Simulation summary

When the (110) surface of AmP [Fm-3m] (11.9 Å film) is calculated with PBEsol, the surface energy is 1.41 J/m2.

We ran PET-OMAD-S (machine-learned potential) on Ag₃Cu₄(010) surface [Cm, No. 8] (4.1 Å film) and found that its surface energy is 1.54 J/m2.

We ran HSE06 on AsCsH(010) surface [C2/m, No. 12] (11.3 Å film) and found that its surface energy is 0.32 J/m2.

We ran HSE12s on Mo₆NbTaTi(110) surface [Fmm2, No. 42] (8.6 Å film) (remark: doubtful: it includes the strain energy of another functional's geometry) and found that its surface energy is 3.19 J/m2.